Crystal  Symmetry  Functional  Mean atomic volume [Å3/atom]
IrLaSr  #156  PET-MAD-S 1.6 (machine-learned potential)  36.3